Calculated properties

Mo(110) (clean surface), surface Mo atom (bonded to H and 10 Mo, and to C of the adsorbate; level with the adsorbate-free surface's top heavy atom) beside intact adsorbed C2H4, adsorbed at a surface density of 0.89 × 10¹⁴ per cm² by r²SCAN ΔSCF on r²SCAN+rVV10 geometries (remark: at best metastable, as a reacted form is lower) -> Fermi-referenced Mo 3d5/2 XPS binding energy calibrated to a single measured peak 227.72 eV, Mo 3d5/2 binding energy shift relative to the substrate peak -0.18 eV, Mo 3d5/2 initial-state shift vs. the substrate line -0.05 eV, final-state component of the Mo 3d5/2 CLS (referenced to the substrate line) -0.13 eV